Computed values

HSE06 with spin–orbit coupling predicts that an AlGaAs (Al content 68.75%)/Al0.625Ga0.375As0.6875P0.3125 heterostructure on AlP(001) has a conduction-band edge of Al0.625Ga0.375As0.6875P0.3125 above that of Al0.6875Ga0.3125As of -0.0222 eV, a valence-band edge of Al0.6875Ga0.3125As above that of Al0.625Ga0.375As0.6875P0.3125 of 0.150 eV, a theoretical Eg(Al0.6875Ga0.3125As) of 1.65 eV and a theoretical Eg(Al0.625Ga0.375As0.6875P0.3125) of 1.77 eV.
HSE06 with spin–orbit coupling gives an In0.0625Al0.5Ga0.4375As0.875P0.125/AlGaAs (Al content 12.5%) heterostructure on AlAs0.75P0.25(001) a conduction-band edge of Al0.125Ga0.875As above that of In0.0625Al0.5Ga0.4375As0.875P0.125 of -0.166 eV, a valence-band edge of In0.0625Al0.5Ga0.4375As0.875P0.125 above that of Al0.125Ga0.875As of -0.258 eV, a theoretical Eg(In0.0625Al0.5Ga0.4375As0.875P0.125) of 1.90 eV and a theoretical Eg(Al0.125Ga0.875As) of 1.47 eV.
HSE06 with spin–orbit coupling gives a SiGe (Ge content 40.625%)/SiGe (Ge content 12.5%) heterostructure on Ge(001) a conduction-band edge of Si0.875Ge0.125 above that of Si0.59375Ge0.40625 of -0.244 eV, a valence-band edge of Si0.59375Ge0.40625 above that of Si0.875Ge0.125 of 0.124 eV, a theoretical Eg(Si0.59375Ge0.40625) of 0.614 eV and a theoretical Eg(Si0.875Ge0.125) of 0.494 eV.
HSE06 with spin–orbit coupling predicts that a SiGe (Ge content 6.25%)/SiGe (Ge content 18.75%) heterostructure on Si0.5Ge0.5(001) has a conduction-band edge of Si0.8125Ge0.1875 above that of Si0.9375Ge0.0625 of 0.0978 eV, a valence-band edge of Si0.9375Ge0.0625 above that of Si0.8125Ge0.1875 of -0.0582 eV, a theoretical Eg(Si0.9375Ge0.0625) of 0.809 eV and a theoretical Eg(Si0.8125Ge0.1875) of 0.849 eV.
HSE06 with spin–orbit coupling gives a MgSTe (Te content 12.5%)/ZnSe heterostructure on GaAs(001) a conduction-band edge of ZnSe above that of MgS0.875Te0.125 of -0.494 eV, a valence-band edge of MgS0.875Te0.125 above that of ZnSe of -0.588 eV, a theoretical Eg(MgS0.875Te0.125) of 3.40 eV and a theoretical Eg(ZnSe) of 2.32 eV.
HSE06 with spin–orbit coupling gives an InGaSb (In content 43.75%)/InAlSb (In content 37.5%) heterostructure on In0.375Al0.625Sb(001) a conduction-band edge of In0.375Al0.625Sb above that of In0.4375Ga0.5625Sb of 0.715 eV, a valence-band edge of In0.4375Ga0.5625Sb above that of In0.375Al0.625Sb of 0.284 eV, a theoretical Eg(In0.4375Ga0.5625Sb) of 0.227 eV and a theoretical Eg(In0.375Al0.625Sb) of 1.23 eV.
HSE06 with spin–orbit coupling predicts that a GaSb/Al0.125Ga0.875As0.125Sb0.875 heterostructure on InAs(001) has a conduction-band edge of Al0.125Ga0.875As0.125Sb0.875 above that of GaSb of -0.0688 eV, a valence-band edge of GaSb above that of Al0.125Ga0.875As0.125Sb0.875 of 0.107 eV, a theoretical Eg(GaSb) of 0.610 eV and a theoretical Eg(Al0.125Ga0.875As0.125Sb0.875) of 0.648 eV.
HSE06 with spin–orbit coupling gives a ZnCdSe (Zn content 18.75%)/Hg0.25Cd0.25Mg0.5S0.4375Se0.5625 heterostructure on InP(001) a conduction-band edge of Hg0.25Cd0.25Mg0.5S0.4375Se0.5625 above that of Zn0.1875Cd0.8125Se of 0.153 eV, a valence-band edge of Zn0.1875Cd0.8125Se above that of Hg0.25Cd0.25Mg0.5S0.4375Se0.5625 of 0.443 eV, a theoretical Eg(Zn0.1875Cd0.8125Se) of 1.46 eV and a theoretical Eg(Hg0.25Cd0.25Mg0.5S0.4375Se0.5625) of 2.05 eV.
HSE06 with spin–orbit coupling predicts that an In0.0625Al0.125Ga0.8125As/In0.6875Al0.25Ga0.0625As0.3125P0.6875 heterostructure on GaAs(001) has a conduction-band edge of In0.6875Al0.25Ga0.0625As0.3125P0.6875 above that of In0.0625Al0.125Ga0.8125As of 0.0324 eV, a valence-band edge of In0.0625Al0.125Ga0.8125As above that of In0.6875Al0.25Ga0.0625As0.3125P0.6875 of 0.274 eV, a theoretical Eg(In0.0625Al0.125Ga0.8125As) of 1.36 eV and a theoretical Eg(In0.6875Al0.25Ga0.0625As0.3125P0.6875) of 1.67 eV.
HSE06 with spin–orbit coupling gives an AlP/ZnSe heterostructure on GaAs0.5P0.5(110) (remark: this method failed a lab check: barrier for electrons) a conduction-band edge of ZnSe above that of AlP of 0.237 eV.
HSE06 with spin–orbit coupling predicts that an In0.125Al0.8125Ga0.0625As0.6875P0.3125/AlGaAs (Al content 56.25%) heterostructure on GaP0.875Sb0.125(001) has a conduction-band edge of Al0.5625Ga0.4375As above that of In0.125Al0.8125Ga0.0625As0.6875P0.3125 of 0.217 eV, a valence-band edge of In0.125Al0.8125Ga0.0625As0.6875P0.3125 above that of Al0.5625Ga0.4375As of -0.266 eV, a theoretical Eg(In0.125Al0.8125Ga0.0625As0.6875P0.3125) of 1.79 eV and a theoretical Eg(Al0.5625Ga0.4375As) of 1.74 eV.
HSE06 with spin–orbit coupling gives an In0.125Al0.4375Ga0.4375As/InP heterostructure on InP(001) a conduction-band edge of InP above that of In0.125Al0.4375Ga0.4375As of -0.270 eV, a valence-band edge of In0.125Al0.4375Ga0.4375As above that of InP of 0.356 eV, a theoretical Eg(In0.125Al0.4375Ga0.4375As) of 1.30 eV and a theoretical Eg(InP) of 1.38 eV.
HSE06 with spin–orbit coupling gives an AlSb/GaSb heterostructure on In0.0625Ga0.9375Sb(001) a conduction-band edge of GaSb above that of AlSb of -0.484 eV, a valence-band edge of AlSb above that of GaSb of -0.475 eV, a theoretical Eg(AlSb) of 1.50 eV and a theoretical Eg(GaSb) of 0.538 eV. In the lab, the interface of GaSb with AlSb shows a conduction band offset of 0.487 eV (AlSb's edge is the higher, 300 K) and a valence band offset of 0.4 eV (GaSb's edge is the higher, superlattice).
HSE06 with spin–orbit coupling gives a GaAsSb (Sb content 75%)/Al0.6875Ga0.3125As0.4375Sb0.5625 heterostructure on InAs0.6875P0.3125(001) a conduction-band edge of Al0.6875Ga0.3125As0.4375Sb0.5625 above that of GaAs0.25Sb0.75 of 0.457 eV, a valence-band edge of GaAs0.25Sb0.75 above that of Al0.6875Ga0.3125As0.4375Sb0.5625 of 0.393 eV, a theoretical Eg(GaAs0.25Sb0.75) of 0.517 eV and a theoretical Eg(Al0.6875Ga0.3125As0.4375Sb0.5625) of 1.37 eV.
HSE06 with spin–orbit coupling gives a GaAs/Al0.625Ga0.375As0.8125P0.1875 heterostructure on GaAs(001) a conduction-band edge of Al0.625Ga0.375As0.8125P0.1875 above that of GaAs of 0.194 eV, a valence-band edge of GaAs above that of Al0.625Ga0.375As0.8125P0.1875 of 0.424 eV, a theoretical Eg(GaAs) of 1.30 eV and a theoretical Eg(Al0.625Ga0.375As0.8125P0.1875) of 1.92 eV.
HSE06 with spin–orbit coupling gives an InGaN (In content 6.25%)/AlGaN (Al content 37.5%) heterostructure on GaN(0001) a conduction-band edge of Al0.375Ga0.625N above that of In0.0625Ga0.9375N of 0.604 eV, a theoretical Eg(In0.0625Ga0.9375N) of 2.96 eV and a theoretical Eg(Al0.375Ga0.625N) of 3.88 eV.
HSE06 with spin–orbit coupling predicts that an AlGaN (Al content 18.75%)/AlGaN (Al content 75%) heterostructure on Al0.1875Ga0.8125N(10−10) has a conduction-band edge of Al0.75Ga0.25N above that of Al0.1875Ga0.8125N of 0.601 eV, a theoretical Eg(Al0.1875Ga0.8125N) of 3.62 eV and a theoretical Eg(Al0.75Ga0.25N) of 4.65 eV.
HSE06 with spin–orbit coupling predicts that In0.3125Ga0.6875As/In0.8125Al0.1875As0.875Sb0.125 on InP(001) has a conduction-band edge of In0.8125Al0.1875As0.875Sb0.125 above that of In0.3125Ga0.6875As of 0.0422 eV, a valence-band edge of In0.3125Ga0.6875As above that of In0.8125Al0.1875As0.875Sb0.125 of -0.106 eV, a theoretical Eg(In0.3125Ga0.6875As) of 0.589 eV and a theoretical Eg(In0.8125Al0.1875As0.875Sb0.125) of 0.525 eV.
HSE06 with spin–orbit coupling gives an In0.6875Ga0.3125As0.5625Sb0.4375/AlGaSb (Al content 18.75%) heterostructure on In0.6875Ga0.3125As(001) a conduction-band edge of Al0.1875Ga0.8125Sb above that of In0.6875Ga0.3125As0.5625Sb0.4375 of 0.801 eV, a valence-band edge of In0.6875Ga0.3125As0.5625Sb0.4375 above that of Al0.1875Ga0.8125Sb of -0.176 eV, a theoretical Eg(In0.6875Ga0.3125As0.5625Sb0.4375) of 0.199 eV and a theoretical Eg(Al0.1875Ga0.8125Sb) of 0.825 eV.
HSE06 with spin–orbit coupling gives an InGaN (In content 18.75%)/GaN heterostructure on ZnO(0001) a conduction-band edge of GaN above that of In0.1875Ga0.8125N of 0.464 eV, a theoretical Eg(In0.1875Ga0.8125N) of 2.40 eV and a theoretical Eg(GaN) of 3.04 eV.
HSE06 with spin–orbit coupling predicts that Zn0.125Cd0.75Mg0.125Se/Zn0.3125Cd0.6875Se0.6875Te0.3125 on GaSb(001) has a conduction-band edge of Zn0.3125Cd0.6875Se0.6875Te0.3125 above that of Zn0.125Cd0.75Mg0.125Se of 0.109 eV, a valence-band edge of Zn0.125Cd0.75Mg0.125Se above that of Zn0.3125Cd0.6875Se0.6875Te0.3125 of -0.453 eV, a theoretical Eg(Zn0.125Cd0.75Mg0.125Se) of 1.63 eV and a theoretical Eg(Zn0.3125Cd0.6875Se0.6875Te0.3125) of 1.28 eV.
HSE06 with spin–orbit coupling predicts that InAs0.5Sb0.5/In0.5Ga0.5As0.5Sb0.5 on GaSb(001) has a conduction-band edge of In0.5Ga0.5As0.5Sb0.5 above that of InAs0.5Sb0.5 of 0.120 eV, a valence-band edge of InAs0.5Sb0.5 above that of In0.5Ga0.5As0.5Sb0.5 of 0.141 eV, a theoretical Eg(InAs0.5Sb0.5) of 0.0744 eV and a theoretical Eg(In0.5Ga0.5As0.5Sb0.5) of 0.335 eV.
HSE06 with spin–orbit coupling gives an InAlAs (In content 56.25%)/InGaAs (In content 50%) heterostructure on InP(110) a conduction-band edge of In0.5Ga0.5As above that of In0.5625Al0.4375As of -0.436 eV, a valence-band edge of In0.5625Al0.4375As above that of In0.5Ga0.5As of -0.220 eV, a theoretical Eg(In0.5625Al0.4375As) of 1.30 eV and a theoretical Eg(In0.5Ga0.5As) of 0.644 eV.
HSE06 with spin–orbit coupling predicts that an AlGaSb (Al content 12.5%)/In0.125Al0.875As0.125Sb0.875 heterostructure on InAs0.9375Sb0.0625(110) has a conduction-band edge of In0.125Al0.875As0.125Sb0.875 above that of Al0.125Ga0.875Sb of 0.343 eV, a valence-band edge of Al0.125Ga0.875Sb above that of In0.125Al0.875As0.125Sb0.875 of 0.355 eV, a theoretical Eg(Al0.125Ga0.875Sb) of 0.714 eV and a theoretical Eg(In0.125Al0.875As0.125Sb0.875) of 1.41 eV.